vertical CH/W0.25Mo0.75Se2 heterostructure of monolayers by HSE06 with r2SCAN's spin-orbit shift => theoretical lower sheet's gap 1.78 eV, theoretical upper sheet's gap 4.32 eV